First-principles data

Compound	Space group	Functional	Density of states at the Fermi energy [per eV per atom]
Ba3Mg2Au4	C2/m	r²SCAN	0.68
MgAg4Zn4	I4/mmm	r²SCAN	0.25
GdY3Ni4	Pm	r²SCAN	0.70
Pb2Sn3Se6	C2/m	r2SCAN+rVV10	0.15